Calculated properties

r2SCAN+rVV10 predicts that monoclinic Ge2Sc2S2Te3 (space group Cm) (at 3 GPa) has a calculated electronic band gap of 0.60 eV.